DFT results

We ran r²SCAN+rVV10 on a surface N atom (bonded to 2 Si, and to Al of the adsorbate; level with the adsorbate-free surface's top heavy atom; one of 2 alike) beside reacted AlMe3 (split into CH3Al (on N) and 2 × CH3 (on Si)) on clean β-Si3N4(10-10) surface (adsorption density 0.76 nm⁻²) (remark: other products may be lower) and found that its N-Si bond distance is 1.69 Å and its surface–adsorbate N–Al bond length is 1.84 Å.